Mn2FeAs [F-43m], +0.5% uniaxial strain along [111]
functional: PBEsol
lattice parameter a: 5.641 angstrom
crystal density: 8.905 g cm⁻³
mean nearest-neighbour (NN) spacing: 2.439 angstrom
shortest As nearest-neighbour distance: 2.438 angstrom
first-shell As bond distance (max.): 2.456 angstrom
⟨ε⊥⟩: -0.135 %